First-principles data

Within r2SCAN+SOC, Cu₃Pd (Cmcm) is found to have a density of states within about 0.2 eV of the Fermi level of 0.313 states/eV per atom.
Au₃CaLu₂ (P4/mmm) was studied in WC, where its density of states within about 0.2 eV of the Fermi level equals 0.593 states/eV per atom.
MgNiIn (I4mm) was studied in DFT-LDA, where its density of states within about 0.2 eV of the Fermi level equals 0.392 states/eV per atom and its mean Fermi velocity equals 6.500 10⁵ m/s.
C15 Cr₂Zr was studied in optPBE-vdW, where its density of states within about 0.2 eV of the Fermi level equals 0.713 states/eV per atom.
Within r2SCAN+SOC, NPS₂Y₄ (P2/m) is found to have a density of states within about 0.2 eV of the Fermi level of 0.283 states/eV per atom.
MoCrN (P4/nmm) was studied in OFR2, where its density of states within about 0.2 eV of the Fermi level equals 0.488 states/eV per atom.
Mo₂N (P-31m) was studied in BLYP, where its density of states within about 0.2 eV of the Fermi level equals 0.669 states/eV per atom.
CuTi₄Zn (P4/mmm) was studied in HSE, where its density of states within about 0.2 eV of the Fermi level equals 0.473 states/eV per atom, its shear modulus (Hill average) equals 74.30 GPa, its Young's modulus (Hill average) equals 186.7 GPa, its elastic constant C11 equals 224.3 GPa, its elastic constant C12 equals 51.63 GPa and its elastic constant C13 equals 108.0 GPa.